DFT results

low-density amorphous structure of InGaZnO₄ at 5.24 grams per cubic centimetre, Ga atom (bonded to 4 O at 1.82 to 1.95 Å), quenched, defect-free, sample ID 3 | LAK on r2SCAN geometries (remark: such values missed their lab check; a learned potential made the glass; the sign means little, as η is near 1) | quadrupole coupling C_Q of ⁷¹Ga -18.4 MHz
amorphous In-Ga-Zn oxide (In:Ga:Zn = 2:1:1), Ga atom (bonded to 4 O; 3.86 Å from the defect) at an O vacancy holding one H (charge -1; as H on metal; the missing O was bonded to 2 In and 1 Ga; nearest metals In at 1.9 Å, Ga at 2.1 Å, In at 2.3 Å, Zn at 2.7 Å and Zn at 3.2 Å) | r²SCAN (remark: such values missed their lab check; a learned potential made the glass; it may ionize in a larger cell; metals trap two of the electrons, and in HSE06 such forms are almost never as stable as charge +1) | quadrupole coupling C_Q of ⁷¹Ga 18.8 MHz | field-gradient asymmetry η 0.70